Calculated properties

| Compound | System | Theory | Remark | Arithmetic mean of the F-Ga ICOHP over added F atoms bonded to 2 Ga [eV] | Mean F-Ga bond order (ICOBI) for added F bonded to 2 Ga |
|---|---|---|---|---|---|
| initially bare GaAs(110), after adsorbing 11.8 F per nm² | 1.35 nm² cell | r²SCAN+rVV10 | a rebuilt layer, which a real surface needn't reach; from a provisional projection | -4.62 | 0.40 |